When Ga_i–Mg_Ga in beta-Ga2O3 (charge +1, spin 1/2, on the Ga site with 6 O at a mean 2.00 Å, about C1 symmetry, nucleus: Ga with 4 O at 1.82 to 2.21 Å and 1 Ga at 2.48 Å, part of the defect and with the most spin) is calculated with HSE06 (remark: this charge is never the stable one; the isotropic part lacks core polarization), the isotropic hyperfine parameter a(⁶⁹Ga) is 2321 MHz and the axial hyperfine coupling constant b of ⁶⁹Ga (with A∥ = a + 2b) is 76.3 MHz.
We ran HSE06 on an In dangling bond (back-bonded to two P and one O) near the Al2O3/In-terminated InP(001) interface (0.4 Å into the InP from interface 2, the lower cation-terminated (001) face of InP against Al2O3, total charge 0, reaction: In-H → H in one of that atom's back bonds) (remark: one path at one site in one model; the bonds that change differ from those named; not checked against measurements) and found that its forward reaction barrier is 1.21 eV.
When the surface reaction RhCl(PF3)2(ads) + Si(ads) → Rh(PF3)2(ads) + SiCl(ads) on Rh(211) bearing 4.5 preadsorbed Si per nm² (simulation cell of 1.78 nm² in the surface plane) is calculated with optB88-vdW//rev-vdW-DF2 (remark: the same calculation in rev-vdW-DF2 missed its lab check on clean surfaces' barriers; the clean surface was searched harder than the layer; the clean surface's cell may differ in width), the ETS(covered) − ETS(clean), both relative to the gas phase is -0.06 eV.
We ran r²SCAN+rVV10 on a surface Hf atom (bonded to H and 6 O; 1.1 Å below the adsorbate-free surface's top heavy atom) beside reacted trisilylamine (split into H8NSi3 (on Hf and O) and H (on Hf)) on bare monoclinic HfO2(001) (coverage 0.95 per nm²) (remark: the surface is metastable, as it has a lower form; other products may be lower) and found that its length of the Hf–H bond is 2.00 Å, its shortest Hf-O bond distance is 2.01 Å and its longest Hf–O bond length is 2.28 Å.
We ran harmonic transition-state theory on RPBE//rev-vdW-DF2 on HCOOH* → HCO* + OH* on CO-precovered Mo(321) (9.0 CO/nm²) (simulation cell of 1.11 nm² in the surface plane) (remark: the layer rearranges into a higher form than its reference, and a lower one may exist; the layer has a lower arrangement that the search missed; the barrier may be too high, as the path starts above the reactants' lowest state; the search may have missed a lower arrangement of the layer) and found that its log10 of the site-normalized backward rate constant in s⁻¹ at unit coverages, 300 °C is 1.7.
We ran HSE06 on a B_Be center in wurtzite BeO [P63mc] (total magnetization (μB): 0 for q = -3, 1 for q = -4, metastable minimum for q = -3) (remark: the same atoms are lower as another defect; an unsure charge correction; such values missed their lab check) and found that its E(q = -3, Req of q = -4) − E(q = -3, Req of q = -3) is 1.59 eV, its electron–phonon coupling strength (Huang–Rhys factor) in charge state -3, from the geometry of charge state -4 is 22, its energy of the effective phonon mode at charge -3, 1D configuration coordinate for the -3/-4 transition is 62 meV, its E(q = -4, Req of q = -3) − E(q = -4, Req of q = -4) is 1.83 eV, its electron–phonon coupling strength (Huang–Rhys factor) in charge state -4, from the geometry of charge state -3 is 25 and its energy of the effective phonon mode at charge -4, 1D configuration coordinate for the -3/-4 transition is 66 meV.
When a regular C-C bond near the SiO2/4H-SiC interface (polar faces, model 4) (1.1 Å into the 4H-SiC from interface 1, the Si face, (0001), of 4H-SiC against SiO2, total charge 0, reaction: C-C + H2O → C-OH + H-C) is calculated with RPBE (remark: one path at one site in one model; not checked against measurements), the energy of the transition state with respect to the neutral site plus free H2O is 4.04 eV and the ΔEFS vs. neutral site + H2O(g) is 2.17 eV.
When an O atom (bonded to 2 Ga and 1 Zn; 3.65 Å from the defect) at interstitial H (charge -1; as a hydroxyl; nearest metals Ga at 2.5 Å, Zn at 2.7 Å, Ga at 2.8 Å, Zn at 2.9 Å and In at 2.9 Å) in amorphous 1:3:6 indium-gallium-zinc oxide is calculated with HSE06 on r²SCAN geometries (remark: such values missed their lab check; a learned potential made the glass; metals trap two of the electrons, and in HSE06 such forms are almost never as stable as charge +1; includes a lasting rearrangement of the glass), the nuclear quadrupole coupling constant C_Q of ¹⁷O is 4.73 MHz.
When a Co_i center in cubic diamond (C) (charge state -1) is calculated with HSE06 (partly with r²SCAN force constants) + T-matrix (remark: not checked against measurements; from a small supercell, whose images affect the defect strongly), the lowest phonon resonance frequency (sharp or broad resonance) in the scattering phase shifts is 6.0 THz.
We ran r²SCAN on a free-standing 1.22 nm thick (100) film of PtAl [P213] (10 atomic planes, top and bottom Al/Pt-terminated and truncated 0.92 Å above the next Al/Pt plane, ordered F adatoms on the top face at a coverage of 4.2 nm⁻², 300 K, in-plane transport along the better-conducting <100> axis) (remark: not checked against measurements) and found that its ballistic-limit G/W is 4.22 G₀/nm, its G_ballistic/A is 0.268 ×10¹⁵ S/m², its area-normalized ballistic conductance relative to bulk is 1.32, its relative conductivity σ/σ_bulk (constant-τ approximation, same τ for both) is 1.19 and its fraction of the adsorbate-free film's ballistic conductance along the same lattice direction is 0.859.
When diffusion of the interstitial N along the Σ3 (112)[1-10] symmetric tilt grain boundary in L12 Al3Sc is calculated with GGA-PBEsol (remark: not checked against measurements), the E_seg relative to the same defect in bulk Al3Sc (negative = bound) is -0.88 eV.
We ran r²SCAN on Ga on Ti's site at the top of the slip by 1/3[-12-10] on (10-10) in Ti [P63/mmc] (remark: not checked against measurements; this method probably overstates the magnetism) and found that its E_seg at the site nearest the fault plane, negative for binding is 0.239 eV and its segregation energy at the lowest-energy site near the fault (negative = bound) is -0.181 eV.
We ran r²SCAN with semicore states on an O atom (bonded to 1 In and 2 Ga at 1.83 to 2.15 Å) in amorphous ternary oxide containing indium and gallium in a mole ratio of 1 to 2 (melt-quench model no. 3, without defects) (remark: such values missed their lab check; a learned potential made the glass) and found that its nuclear quadrupole coupling constant C_Q of ¹⁷O is 5.95 MHz.
We ran r²SCAN ΔSCF on r²SCAN+rVV10 geometries on a C atom (in C12H10Co2O6; bonded to O and Co, and to N of the surface; one of 2 alike) of reacted dicobalt hexacarbonyl tert-butylacetylene (rearranged) on bare AlN(10-10) (coverage 0.59 per nm²) (remark: not checked against measurements; other products may be lower) and found that its initial-state part of the C 1s shift (relative to C bonded to O and Co in gaseous CCTBA, a mean over 6 such atoms) is 0.58 eV.
We ran harmonic transition-state theory on rev-vdW-DF2 on the reaction AlH3(N(CH3)3)* → AlH2(N(CH3)3)* + H* on Al/Cu-terminated η2-CuAl(001) (axes b < c < a) (remark: this method missed its lab check on barriers) and found that its log10(kf/s⁻¹) at 200 °C is 7.0, its log10(kf/s⁻¹) at 300 °C is 8.1, its log10(kf/s⁻¹) at 400 °C is 8.9, its log10 of the site-normalized backward rate constant in s⁻¹ at unit coverages, 300 °C is 9.7 and its log10 of the reactive sticking probability at 300 °C is 0.0.
When Si(OCH3)4 + Zn(C2H5)2 → Si(CH2CH3)(OCH3)3 + Zn(C2H5)(CH3O) (gas-phase ligand exchange) is calculated with r²SCAN-D4//ωB97X-D3(BJ) (remark: not checked against measurements), the heat of reaction ΔH at 298 K is 44.5 kJ/mol.
We ran PBEsol ΔSCF on r²SCAN geometries on V_S–V_S in zinc-blende ZnS [F-43m] (charge +2, atom: Zn with 2 S at 2.41 to 2.50 Å and 2 Zn at 2.69 to 2.75 Å, part of the defect) (remark: such values missed their lab check, which had only other elements) and found that its Zn 2p binding energy shift with respect to the pristine bulk is 0.88 eV.
When the reaction Si-CH3 + H2S → Si-SH + CH4 of one molecule with one Si-CH3 bond in amorphous hydrogenated silicon carbide (a-SiC:H) containing 42 at.% hydrogen (Si40C44H60 model) (single 1.85 Å bond chosen for low ETS, 4 C around the attacked Si, 3 H and 1 Si around the leaving C, whose other bonds make 105°, 111° and 116° with this one) is calculated with PBE0-D3(BJ) on r²SCAN+rVV10 geometries (remark: not checked against measurements; the glass is a bond-switching model), the energy of the pre-reaction complex relative to the gas-phase molecule and the bare glass is -0.10 eV.
When the reaction Mg* + 2 Cl* + 2 PF3(g) → Mg vacancy + MgCl2(PF3)2(g) at a top Mg atom (originally bonded to 5 Cl) on MgCl2 (10-14) (lateral cell area of 1.56 nm²) is calculated with RPBE//r²SCAN+rVV10 (remark: not checked against measurements), the overall reaction energy per removed atom is 1.86 eV.
When Mn on V's site in VN [P-6m2] (rich limits set by the pure elements or spontaneous vacancies, ignoring other compounds) is calculated with PBEsol on r²SCAN geometries (remark: not checked against measurements), the defect formation energy of dissolved Mn, V-rich chemical potentials, bulk Mn reference is 1.92 eV and the defect formation energy of dissolved Mn, N-rich chemical potentials, bulk Mn reference is -0.83 eV.
When Mg_Si–B_Si in 4H-SiC [P63mc] (4H polytype, charge -2, spin 1/2, on the quasi-cubic site of Si and the quasi-cubic site of Si, about C1 symmetry, nucleus: B with 4 C at 1.67 to 1.78 Å, part of the defect, 1.67 Å from the atom with the most spin) is calculated with r²SCAN on HSE06 geometries (remark: in a test radical the isotropic part was over 25% off the all-electron value), the isotropic ¹¹B hyperfine coupling constant is -23.3 MHz and the ¹¹B anisotropic hyperfine constant b (A∥ = a + 2b) is 1.27 MHz.
We ran DD-r²SCAN on Zn_Ga–As_Ga in cubic GaAs (lowest-energy configuration for each charge state) and found that its P_min (q = 0), lowest principal value of the elastic dipole tensor Pij (P > 0 for expansion) is 1.7 eV, its median of the three elastic dipole tensor eigenvalues for the defect with charge 0 (positive when the crystal tends to expand) is 3.5 eV and its elastic dipole tensor, max. principal value (q = 0, > 0 for expansion) is 3.8 eV.
We ran DD-PBE0 on HSE06 geometries on H_i–N_B in h-BN (at the measured lattice, charge -2, spin 1/2, about C1 symmetry, nucleus: N with 3 B at 1.42 to 1.53 Å, 2.49 Å from the atom with the most spin) and found that its ¹⁴N isotropic hyperfine coupling constant is 7.05 MHz, its ¹⁴N dipolar HFCC A_dip (A∥ = A_iso + 2A_dip) is 1.10 MHz, its quadrupolar coupling constant CQ for nitrogen-14 is -0.57 MHz and its N↑ − N↓ in the atom's Voronoi cell is 0.017 electrons.
We ran GGA-PBEsol on the band of the antisymmetric C-H stretch of CH3 bonded to N (2 modes per cell) at the reacting site after the step SiMe3(NMe2) → SiMe3* + NMe2* on bare Ge(100), with buckled dimers (p(2×2)) (1.3 nm² cell) (remark: not checked against measurements; the product may have lower forms; rough, from few k-points) and found that its IR intensity per cell summed over both in-plane directions is 37 km/mol.